- C-Si bond scission in adsorbed SiC to give C* + Si* on Al/Sc-terminated Al3Sc(111): harmonic transition-state theory on optB88-vdW//rev-vdW-DF2 (remark: the same calculation in rev-vdW-DF2 missed its lab check on barriers; an adsorbed atom has sunk below the surface) log10 of the backward rate constant in s⁻¹ (300 °C, per site at unit coverages) 0.0
- ion-pair production in the gas phase (e + CuH2 → CuH⁺ + H⁻ + e): CCSD(T)//ωB97X-D3(BJ) (remark: not checked against measurements) thermochemical threshold energy at 0 K 9.97 eV
- a 7-layer stack of BN in Ab Bc Ca Ab Bc Ca Ab stacking, sites lettered from the bottom, anions in capitals: optB86b-vdW (remark: not checked against measurements) lattice constant (fixed at the lone layer's) 2.510 Å, interlayer binding energy (per interface) 25.72 meV/Å², electrostatic potential step (vacuum above minus below) 871.8 mV, out-of-plane 2D polarization (positive upward) 7.719 pC/m
- amorphous Si3N4 with surface densities of 4.3 NH2 and 4.3 NH per nm², reaction N-H* + HfCp(NMe2)3 → N-Hf(C5H5)(NMe2)2* + HNMe2 (HfCp(NMe2)3 = (cyclopentadienyl)tris(dimethylamido)hafnium) at a full inhibitor layer of methanesulfonic acid (bound by MeSO3H + NH2* → CH3SO3* + NH3; 3.4 per nm²), less one molecule per cell,, 1.16 nm² cell, gas at 10 Pa: transition-state theory on r2SCAN+rVV10 (remark: not checked against measurements; its edge-sharing tetrahedra may be unusually reactive; no saddle was found; one patch of a glass that a learned potential made; the products lie above the transition state; the slab has a lower form; with estimated vibrations) log10 of the reaction probability per collision (250 °C) -18.9
- amorphous InGaZnO4 of low density (5.53 g/cm³), 11 O atoms (those within 4 Å of the defect) at an O vacancy (charge 0; the missing O was bonded to 2 In, 1 Ga and 1 Zn; nearest metals Ga at 1.4 Å, Zn at 1.6 Å, In at 2.5 Å, In at 2.9 Å and Ga at 3.1 Å): r2SCAN meta-GGA (remark: not checked against measurements; a learned potential made the glass) mean initial-state O 1s binding-energy shift (relative to the same atoms without the defect) -0.07 eV
- an As dangling bond (backed by one As, one Ga and one In) near the interface of Al2O3 on As-terminated In0.5Ga0.5As(001), 0.9 Å into the In0.5Ga0.5As from interface 1, the upper As-terminated (001) face of In0.5Ga0.5As against Al2O3, Fermi level at the VBM of In0.5Ga0.5As, against H2 molecules: r2SCAN meta-GGA (remark: one site in one model; a lower electronic state wasn't relaxed; not checked against measurements) formation energy from the H-passivated site (charge +1) 0.96 eV
- gas-phase reaction SiI3OCH(CH3)2 → CH3CHCH2 + SiI3OH: optB88-vdW//PBE0-D3(BJ) (remark: the same calculation in ωB97M-V missed its lab check on main-group barriers) activation enthalpy at 298 K (one step) 185.1 kJ/mol
- amorphous SiO2 with 4.1 OH/nm², tetraisopropoxohafnium adsorbed on a full inhibitor layer of (dimethylamino)trimethylsilane (bound by SiMe3(NMe2) + H* → SiC3H9* + C2H7N; 2.8 per nm²), 1.45 nm² cell: HSE06-D3(BJ)//r2SCAN+rVV10 (remark: not checked against measurements; one patch of a glass that a learned potential made; the slab has a lower form) molecular adsorption energy (negative if bound) -0.91 eV